Calculated properties

Crystal, Symmetry, System, Theory, Remark, Hole effective mass m_h* harmonically averaged over directions [mₑ]
CaPbTi2O6, P4mm, +2.4% uniaxial strain along [110], GLLB-SC, doubtful, 0.985